Calculated properties

single-silanol-terminated (101) surface of α-cristobalite SiO₂ with a hydroxyl density of 4.9 nm⁻², etch step (*O)2TiF2 + HF(g) + H2O(g) → (*O)TiF3 + *OH + H2O(g) (HF breaking the Ti-O back bond, with H2O as the proton's relay; once the site has reacted with 1 HF; Ti in place of the reacting Si atom; the site also has a dative bond to *OH), 1.63 nm² surface cell
functional: RPBE//r²SCAN+rVV10
remark: not checked against measurements
total binding energy of the two coadsorbed reactants relative to the free molecules and surface (negative if bound): -0.47 eV
E(separated products) − E(separated reactants): -0.12 eV
relative energy of the adsorbed product state (separated reactants = 0): -0.35 eV
energy required to desorb the volatile reaction product: 0.23 eV

fluorinated monoclinic HfO2(001), with 7.6 bridging F per nm², etch step *HfF2 + *O + HF(g) + H2O(g) → *HfF2-F + *O-H + H2O(g) (HF splitting its H-F bond over HfF2 and O, with H2O as the proton's relay), 1.06 nm² surface cell
functional: r²SCAN+rVV10
remark: not checked against measurements; the surface is metastable, as it has a lower form
total binding energy of the two co-adsorbed molecules before reaction (negative if bound): -2.10 eV
E_rxn, isolated reactants to isolated products: -1.67 eV
reaction energy with products still adsorbed, relative to the separated reactants: -2.35 eV
desorption energy of the gaseous reaction product: 0.67 eV

hydroxylated tetragonal SrTiO3(001), SrO-ended, with 3.3 OH that bridge two Sr and 3.3 lattice OH per nm², etch step *Sr + *OH + HF(g) + H2O(g) → *Sr-F + H2O(g) + H2O(g) (HF turning OH into H2O, with H2O as the proton's relay, with its F going to Sr), 1.21 nm² surface cell
functional: rev-vdW-DF2//r²SCAN+rVV10
remark: not checked against measurements; the surface is metastable, as it has a lower form
total binding energy of the two co-adsorbed molecules before reaction (negative if bound): -1.49 eV
E_rxn, isolated reactants to isolated products: -0.75 eV
reaction energy with products still adsorbed, relative to the separated reactants: -2.23 eV
E_des of both gaseous products: 1.48 eV

Si(100)-(2×1) bearing one H and one OH per dimer, with the OH groups lined up along one side of the row, etch step (*Si)2(*SiH)Si(OH) + H2O(g) + H2O(g) → (*Si)(*SiH)Si(OH)2 + *SiH + H2O(g) (H2O breaking the Si-Si back bond, with a second H2O as the proton's relay), 1.18 nm² surface cell
functional: rev-vdW-DF2//r²SCAN+rVV10
remark: not checked against measurements
total binding energy of the two co-adsorbed molecules before reaction (negative if bound): -1.28 eV
E_rxn, isolated reactants to isolated products: -0.34 eV
best-site net reaction energy including product desorption, relative to the separated reactants: -0.50 eV
reaction energy with products still adsorbed, relative to the separated reactants: -0.83 eV

GaAs(110), with one OH on each top Ga and one H on each top As, etch step *Ga + *OH + HF(g) + HF(g) → *Ga-F + HF(g) + H2O(g) (HF turning OH into H2O, with a second HF as the proton's relay), 1.35 nm² cell
functional: rev-vdW-DF2//r²SCAN+rVV10
remark: not checked against measurements; the surface is metastable, as it has a lower form
total binding energy of the two co-adsorbed molecules before reaction (negative if bound): -1.40 eV
E_rxn, isolated reactants to isolated products: -0.38 eV
reaction energy with products still adsorbed, relative to the separated reactants: -1.44 eV
E_des of both gaseous products: 1.06 eV

a-Si₃N₄ surface model with 4.3 NH₂ sites and 4.3 NH sites per nm², etch step (*N)2SiF2 + HF(g) + H2O(g) → (*N)SiF3 + *NH + H2O(g) (HF breaking the Si-N back bond, with H2O as the proton's relay; once the site has reacted with 1 HF), site: Si, initial bonds: F 1.59 Å, F 1.61 Å, N 1.73 Å, N 1.75 Å, bond broken: 1.73 Å, cell area: 1.16 nm²
functional: RPBE//r²SCAN+rVV10
remark: not checked against measurements; one patch of a glass that a learned potential made; one site of one small amorphous model; the surface is metastable, as it has a lower form
total binding energy of the two coadsorbed reactants relative to the free molecules and surface (negative if bound): -0.53 eV
E(separated products) − E(separated reactants) at the best site found: -1.15 eV

InP(100)-(2×2), ending in P dimers with one H each, etch step *In + *PH + HF(g) + HF(g) → *In-F + *PH-H + HF(g) (HF splitting its H-F bond over In and PH, with a second HF as the proton's relay), 1.39 nm² surface cell
functional: RPBE//r²SCAN+rVV10
remark: not checked against measurements
total binding energy of the two co-adsorbed molecules before reaction (negative if bound): -0.53 eV
E_rxn, isolated reactants to isolated products: -0.26 eV
reaction energy with products still adsorbed, relative to the separated reactants: -0.45 eV
desorption energy of the gaseous reaction product: 0.19 eV

H-Ge(100) surface (2×1, 1 H on each dimer atom), etch step (*Ge)2(*GeH)GeH + HF(g) + H2O(g) → (*Ge)2GeHF + *GeH2 + H2O(g) (HF breaking the Ge-Ge dimer bond, with H2O as the proton's relay), 1.28 nm² surface cell
functional: rev-vdW-DF2//r²SCAN+rVV10
remark: not checked against measurements
total binding energy of the two coadsorbed reactants relative to the free molecules and surface (negative if bound): -0.70 eV
E(separated products) − E(separated reactants): -0.28 eV
relative energy of the adsorbed product state (separated reactants = 0): -0.60 eV
energy required to desorb the volatile reaction product: 0.31 eV

OH-terminated a-Al₂O₃, 7.2 OH/nm², etch step *Al + *OH + HF(g) + NH3(g) → *Al-F + H2O(g) + NH3(g) (HF turning OH into H2O, with NH3 as the proton's relay), 1.11 nm² surface cell
functional: RPBE//r²SCAN+rVV10
remark: not checked against measurements; one patch of a glass that a learned potential made; the surface is metastable, as it has a lower form
total binding energy of the two co-adsorbed molecules before reaction (negative if bound): -0.83 eV
E_rxn, isolated reactants to isolated products: -0.68 eV
reaction energy with products still adsorbed, relative to the separated reactants: -0.92 eV
E_des of both gaseous products: 0.24 eV

AlN(0001), with OH on three in four of the top Al atoms and H2O on the rest, etch step *Al + *OH + HF(g) + H2O(g) → *Al-F + H2O(g) + H2O(g) (HF turning OH into H2O, with H2O as the proton's relay), 1.00 nm² cell
functional: r²SCAN+rVV10
remark: not checked against measurements; the polar slab has an unscreened field; the surface is metastable, as it has a lower form
total binding energy of the two coadsorbed reactants relative to the free molecules and surface (negative if bound): -1.15 eV
E(separated products) − E(separated reactants) at the best site found: -0.52 eV

OH-terminated a-InGaZnO₄, 6.9 OH/nm², etch step *In + *OH + HF(g) + HF(g) → *In-F + HF(g) + H2O(g) (HF turning OH into H2O, with a second HF as the proton's relay, with its F going to In), 1.16 nm² surface cell
functional: ωB97M-V//r²SCAN+rVV10
remark: not checked against measurements; one patch of a glass that a learned potential made; the surface is metastable, as it has a lower form
total binding energy of the two co-adsorbed molecules before reaction (negative if bound): -1.41 eV
E_rxn, isolated reactants to isolated products: -0.44 eV
reaction energy with products still adsorbed, relative to the separated reactants: -1.69 eV
E_des of both gaseous products: 1.25 eV

fluorinated monoclinic ZrO2(-111), with 18.0 F per nm², etch step *ZrF5 + *O + HF(g) + HF(g) → *ZrF5-F + *O-H + HF(g) (HF splitting its H-F bond over ZrF5 and O, with a second HF as the proton's relay), 1.33 nm² surface cell
functional: r²SCAN+rVV10
remark: not checked against measurements; the surface is metastable, as it has a lower form
total binding energy of the two coadsorbed reactants relative to the free molecules and surface (negative if bound): -1.59 eV

4H-SiC(0001) with a single hydrogen atom chemisorbed on each first-layer Si atom, etch step (*C)3SiH + HF(g) + HF(g) → (*C)3SiF + HF(g) + H2(g) (HF replacing H, with a second HF as the proton's relay), 0.98 nm² surface cell
functional: r²SCAN+rVV10
remark: not checked against measurements; on the hexagonally stacked one of this polytype's two terraces
total binding energy of the two coadsorbed reactants relative to the free molecules and surface (negative if bound): -0.49 eV
E(separated products) − E(separated reactants): -1.39 eV
relative energy of the adsorbed product state (separated reactants = 0): -1.67 eV
energy required to desorb both gaseous products: 0.29 eV

Si0.5Ge0.5(100)-(2×1), with one H on each dimer atom, etch step (*Ge)(*GeH)(*Si)SiH + H2O(g) + H2O(g) → (*Ge)(*GeH)(*Si)Si(OH) + H2(g) + H2O(g) (H2O replacing H, with a second H2O as the proton's relay), at a site where one Si atom starts bonded to H at 1.49, Si at 2.36, Ge at 2.40, Ge at 2.45 Å, 1.22 nm² cell
functional: ωB97M-V//r²SCAN+rVV10
remark: not checked against measurements; one random arrangement of the alloy
total binding energy of the two co-adsorbed molecules before reaction (negative if bound): -0.68 eV
E_rxn, isolated reactants to isolated products: -0.55 eV
reaction energy with products still adsorbed, relative to the separated reactants: -1.08 eV
E_des of both gaseous products: 0.53 eV

GaN(101̄0) with all top-layer Ga and N atoms singly terminated by OH and H, respectively, etch step *Ga + *OH + HCl(g) + H2O(g) → *Ga-Cl + H2O(g) + H2O(g) (HCl turning OH into H2O, with H2O as the proton's relay), 0.99 nm² surface cell
functional: r²SCAN+rVV10
remark: not checked against measurements
total binding energy of the two coadsorbed reactants relative to the free molecules and surface (negative if bound): -1.14 eV
E(separated products) − E(separated reactants): -0.58 eV
relative energy of the adsorbed product state (separated reactants = 0): -1.52 eV
energy required to desorb both gaseous products: 0.95 eV